{"formula": "InGaZnO₄ with an amorphous structure", "case": "O atom (bonded to 1 In, 1 Ga and 1 Zn; to 1 In, 1 Ga and 2 Zn without the defect; 3.52 Å from the defect) at an O vacancy holding one H (charge -1; as H on metal; the missing O was bonded to 2 Ga and 1 Zn; nearest metals Ga at 1.6 Å, Zn at 1.6 Å, Ga at 1.9 Å, Zn at 3.6 Å and Ga at 3.8 Å)", "xc": "HSE06 on r²SCAN geometries", "remark": "such values missed their lab check; a learned potential made the glass; metals trap two of the electrons, and in HSE06 such forms are almost never as stable as charge +1; includes a lasting rearrangement of the glass", "¹⁷O quadrupole coupling C_Q (eQV_zz/h) [MHz]": 4.08}